r2SCAN+rVV10 run on Gd in place of Hf at the 180° domain wall on (010) in polar orthorhombic (Pca21) HfO2, with the tetragonal pattern kept and the polar layers in register, charge -1, defect at (0, 0, 0) of the non-polar parent's cell, one defect per 53 Å² of wall finished: shortest bond of Gd (at its best place at the wall) = 2.17 Å, Bader charge of Gd (at its best place at the wall) = 2.21 e, shortest bond of Gd (in its preferred domain) = 2.18 Å, Bader charge of Gd (in its preferred domain) = 2.20 e